Computed values

Calculations on ThNi2P2 [Pnma] with r2SCAN yield a magnetic moment of 0.00 μB per atom.